First-principles data

formula, symmetry, method, remark, result, experimental value
Al6As5P, P31m, GFN1-xTB (tight binding), -, isotropic shear modulus μ (Hill approximation) 29.71 GPa; Young's modulus (Voigt–Reuss–Hill average) 77.76 GPa; highest zone-center phonon frequency of the computed cell 400.3 1/cm; AlP–AlAs mixing energy (P63mc endmembers as reference) -15.20 meV per atom, -
Sn3GeS4Se4, P3m1, PET-OMat-S+D3(BJ) (machine-learned potential), -, isotropic shear modulus μ (Hill approximation) 19.15 GPa; Young's modulus (Voigt–Reuss–Hill average) 48.81 GPa; stiffness matrix element C11 113.6 GPa; stiffness matrix element C12 39.77 GPa; stiffness matrix element C13 15.76 GPa; stiffness matrix element C33 30.59 GPa, -
WMoS2Se2, Pm, GFN1-xTB (tight binding), doubtful: it relaxed to a cell whose proportions differ from the given one's by over 8%, isotropic shear modulus μ (Hill approximation) 31.74 GPa; Young's modulus (Voigt–Reuss–Hill average) 79.55 GPa; Poisson's ratio (Voigt–Reuss–Hill average) 0.253, -
tellurium (Te), Pm-3m, PET-OMAD-S (machine-learned potential), -, isotropic shear modulus μ (Hill approximation) 6.22 GPa; Young's modulus (Voigt–Reuss–Hill average) 17.91 GPa; stiffness matrix element C11 79.96 GPa; stiffness matrix element C12 34.93 GPa; stiffness matrix element C44 1.56 GPa, "Te (trigonal, P3121): shear modulus 16 GPa, Young's modulus 43 GPa"
Li2TaNbO6, R3, PBEsol, -, isotropic shear modulus μ (Hill approximation) 76.82 GPa; Young's modulus (Voigt–Reuss–Hill average) 190.2 GPa; LiTaO3–LiNbO3 mixing energy (R3c endmembers as reference) 1.646 meV per atom; Poisson's ratio (Voigt–Reuss–Hill average) 0.238; polycrystalline P-wave velocity 6.069 km/s; isotropic aggregate V_S 3.559 km/s, -
NiPdMn2, I4/mmm, PET-OMat-S (machine-learned potential), not the ground state, isotropic shear modulus μ (Hill approximation) 44.47 GPa; Young's modulus (Voigt–Reuss–Hill average) 120.2 GPa; highest zone-center phonon frequency of the computed cell 227.7 1/cm; Poisson's ratio (Voigt–Reuss–Hill average) 0.351; polycrystalline P-wave velocity 4.834 km/s; isotropic aggregate V_S 2.314 km/s, -
Sr2SnPbO6, Fm-3m, MACE-MPA-0 (machine-learned potential), -, isotropic shear modulus μ (Hill approximation) 39.25 GPa; Young's modulus (Voigt–Reuss–Hill average) 106.9 GPa; stiffness matrix element C11 250.9 GPa; stiffness matrix element C12 68.37 GPa; stiffness matrix element C44 20.49 GPa; highest zone-center phonon frequency of the computed cell 746.0 1/cm, -
AlInP2, P-4m2, WC, -, isotropic shear modulus μ (Hill approximation) 37.76 GPa; Young's modulus (Voigt–Reuss–Hill average) 97.00 GPa; AlP–InP mixing energy (F-43m endmembers as reference) 11.24 meV per atom; Poisson's ratio (Voigt–Reuss–Hill average) 0.285; polycrystalline P-wave velocity 5.856 km/s; isotropic aggregate V_S 3.213 km/s, -
Sn2GeSi7, Cm, PET-OMAD-S (machine-learned potential), -, isotropic shear modulus μ (Hill approximation) 37.64 GPa; Young's modulus (Voigt–Reuss–Hill average) 96.09 GPa; Poisson's ratio (Voigt–Reuss–Hill average) 0.276; empirical-model Hv 5.684 GPa, -
LaMnAs, P4/nmm, SevenNet-0 (machine-learned potential), -, isotropic shear modulus μ (Hill approximation) 19.38 GPa; Young's modulus (Voigt–Reuss–Hill average) 51.48 GPa; stiffness matrix element C11 72.53 GPa; stiffness matrix element C12 34.24 GPa; stiffness matrix element C13 37.86 GPa; stiffness matrix element C33 86.58 GPa, -
HfZr3Nb4N8, P-6m2, PET-MAD-S 1.6 (machine-learned potential), -, isotropic shear modulus μ (Hill approximation) 176.4 GPa; Young's modulus (Voigt–Reuss–Hill average) 426.2 GPa; stiffness matrix element C11 486.5 GPa; stiffness matrix element C12 144.7 GPa; stiffness matrix element C13 93.59 GPa; stiffness matrix element C33 550.7 GPa, -
FePdNi, Imm2, EAM (force field), -, isotropic shear modulus μ (Hill approximation) 44.88 GPa; Young's modulus (Voigt–Reuss–Hill average) 122.9 GPa; Poisson's ratio (Voigt–Reuss–Hill average) 0.369; polycrystalline P-wave velocity 4.721 km/s; isotropic aggregate V_S 2.153 km/s; Debye temperature (elastic) 310.2 K, -
ScZn2, I41/amd, PET-OMat-S (machine-learned potential), -, isotropic shear modulus μ (Hill approximation) 22.44 GPa; Young's modulus (Voigt–Reuss–Hill average) 60.87 GPa; stiffness matrix element C11 111.2 GPa; stiffness matrix element C12 41.21 GPa; stiffness matrix element C13 65.96 GPa; stiffness matrix element C33 72.34 GPa, -
SnSi4Ge2C3, Imm2, PET-OMAD-S (machine-learned potential), -, isotropic shear modulus μ (Hill approximation) 70.87 GPa; Young's modulus (Voigt–Reuss–Hill average) 178.6 GPa; highest zone-center phonon frequency of the computed cell 734.3 1/cm; SnSi4Ge5–SnSi4C5 mixing energy (Imm2 endmembers as reference) 293.4 meV per atom, -
Pb2SSe, Pmn21, PBEsol, -, isotropic shear modulus μ (Hill approximation) 27.34 GPa; Young's modulus (Voigt–Reuss–Hill average) 70.03 GPa; Poisson's ratio (Voigt–Reuss–Hill average) 0.281; polycrystalline P-wave velocity 3.332 km/s; isotropic aggregate V_S 1.839 km/s; Debye temperature (elastic) 203.4 K, -
Ga3Al2InN6, P31m, SevenNet-l3i5 (machine-learned potential), -, isotropic shear modulus μ (Hill approximation) 89.30 GPa; Young's modulus (Voigt–Reuss–Hill average) 227.4 GPa; highest zone-center phonon frequency of the computed cell 706.7 1/cm; GaAlN2–GaInN2 mixing energy (P3m1 endmembers as reference) -13.36 meV per atom; Poisson's ratio (Voigt–Reuss–Hill average) 0.274; empirical-model Hv 13.48 GPa, -
Mn8Ru4Si3Ge, P-43m, SevenNet-l3i5 (machine-learned potential), -, isotropic shear modulus μ (Hill approximation) 42.20 GPa; Young's modulus (Voigt–Reuss–Hill average) 119.0 GPa; highest zone-center phonon frequency of the computed cell 333.2 1/cm; Mn2RuSi–Mn2RuGe mixing energy (F-43m endmembers as reference) 6.870 meV per atom; Poisson's ratio (Voigt–Reuss–Hill average) 0.409; polycrystalline P-wave velocity 5.721 km/s, -
SiGe3N4O2, P1, MACE-MPA-0 (machine-learned potential), -, isotropic shear modulus μ (Hill approximation) 61.91 GPa; Young's modulus (Voigt–Reuss–Hill average) 152.6 GPa; highest zone-center phonon frequency of the computed cell 915.2 1/cm; Si2N2O–Ge2N2O mixing energy (Cmc21 endmembers as reference) 0.323 meV per atom; Poisson's ratio (Voigt–Reuss–Hill average) 0.233; polycrystalline P-wave velocity 6.627 km/s, -
NiAuSn8, C222, SevenNet-0 (machine-learned potential), -, isotropic shear modulus μ (Hill approximation) 9.39 GPa; Young's modulus (Voigt–Reuss–Hill average) 26.58 GPa, -
ScGaAl6N8, F-43m, MACE-MPA-0 (machine-learned potential), -, isotropic shear modulus μ (Hill approximation) 94.94 GPa; Young's modulus (Voigt–Reuss–Hill average) 241.5 GPa; highest zone-center phonon frequency of the computed cell 737.1 1/cm; GaAl3N4–ScAl3N4 mixing energy (P-43m endmembers as reference) 7.151 meV per atom, -
zinc-blende SiSn, -, PET-OMat-S (machine-learned potential), -, isotropic shear modulus μ (Hill approximation) 36.15 GPa; Young's modulus (Voigt–Reuss–Hill average) 88.12 GPa; stiffness matrix element C11 87.08 GPa; stiffness matrix element C12 34.87 GPa; stiffness matrix element C44 44.95 GPa; Poisson's ratio (Voigt–Reuss–Hill average) 0.219, -
Sc2TaNbO8, P1, SevenNet-l3i5 (machine-learned potential), -, isotropic shear modulus μ (Hill approximation) 57.96 GPa; Young's modulus (Voigt–Reuss–Hill average) 147.3 GPa; highest zone-center phonon frequency of the computed cell 766.9 1/cm; ScTaO4–ScNbO4 mixing energy (Pc endmembers as reference) 0.402 meV per atom, -
Zr3MoC4, R-3m, PET-OMat-S (machine-learned potential), -, isotropic shear modulus μ (Hill approximation) 163.7 GPa; Young's modulus (Voigt–Reuss–Hill average) 400.2 GPa; stiffness matrix element C11 448.7 GPa; stiffness matrix element C12 128.6 GPa; stiffness matrix element C13 142.6 GPa; stiffness matrix element C33 433.9 GPa, -
RhCoAl2, P4/mmm, SevenNet-l3i5 (machine-learned potential), -, isotropic shear modulus μ (Hill approximation) 71.73 GPa; Young's modulus (Voigt–Reuss–Hill average) 191.7 GPa; stiffness matrix element C11 264.8 GPa; stiffness matrix element C12 161.6 GPa; stiffness matrix element C13 165.2 GPa; stiffness matrix element C33 244.8 GPa, -
ScInGaN3, P3m1, MACE-MPA-0 (machine-learned potential), -, isotropic shear modulus μ (Hill approximation) 87.24 GPa; Young's modulus (Voigt–Reuss–Hill average) 226.5 GPa; stiffness matrix element C11 339.7 GPa; stiffness matrix element C12 135.2 GPa; stiffness matrix element C13 94.50 GPa; stiffness matrix element C33 356.8 GPa, -
Pd3Sb2Se2, C2/m, PET-OMAD-S (machine-learned potential), -, isotropic shear modulus μ (Hill approximation) 15.76 GPa; Young's modulus (Voigt–Reuss–Hill average) 43.74 GPa; highest zone-center phonon frequency of the computed cell 232.0 1/cm; Poisson's ratio (Voigt–Reuss–Hill average) 0.388; polycrystalline P-wave velocity 3.185 km/s; isotropic aggregate V_S 1.362 km/s, -
Hf2Ta3C5, R-3m, PET-OMat-S (machine-learned potential), -, isotropic shear modulus μ (Hill approximation) 190.1 GPa; Young's modulus (Voigt–Reuss–Hill average) 464.3 GPa; stiffness matrix element C11 518.4 GPa; stiffness matrix element C12 142.2 GPa; stiffness matrix element C13 170.8 GPa; stiffness matrix element C33 492.7 GPa, -
Cd12S9Te2Se, P31m, Stillinger-Weber (force field), -, isotropic shear modulus μ (Hill approximation) 35.08 GPa; Young's modulus (Voigt–Reuss–Hill average) 87.41 GPa; highest zone-center phonon frequency of the computed cell 370.3 1/cm; Cd4S3Se–Cd4S3Te mixing energy (P3m1 endmembers as reference) 0.313 meV per atom; Poisson's ratio (Voigt–Reuss–Hill average) 0.246; polycrystalline P-wave velocity 4.492 km/s, -
Ag2GaAlO4, P-3m1, PBE, -, isotropic shear modulus μ (Hill approximation) 52.73 GPa; Young's modulus (Voigt–Reuss–Hill average) 141.1 GPa; stiffness matrix element C11 246.9 GPa; stiffness matrix element C12 81.79 GPa; stiffness matrix element C13 65.45 GPa, -
Ag2ZnSiSe4, I-4, PBE, -, isotropic shear modulus μ (Hill approximation) 17.32 GPa; Young's modulus (Voigt–Reuss–Hill average) 46.72 GPa; stiffness matrix element C11 69.86 GPa; stiffness matrix element C12 44.11 GPa; stiffness matrix element C13 43.66 GPa, -
Li10PNCl4, Pm, MACE-MPA-0 (machine-learned potential), -, isotropic shear modulus μ (Hill approximation) 18.02 GPa; Young's modulus (Voigt–Reuss–Hill average) 44.76 GPa; highest zone-center phonon frequency of the computed cell 515.1 1/cm; Li5NCl2–Li5PCl2 mixing energy (P2/m endmembers as reference) 7.454 meV per atom; Poisson's ratio (Voigt–Reuss–Hill average) 0.242; polycrystalline P-wave velocity 5.692 km/s, -
GaAlP2, Pmc21, PET-MAD-S 1.6 (machine-learned potential), -, isotropic shear modulus μ (Hill approximation) 48.54 GPa; Young's modulus (Voigt–Reuss–Hill average) 121.3 GPa, -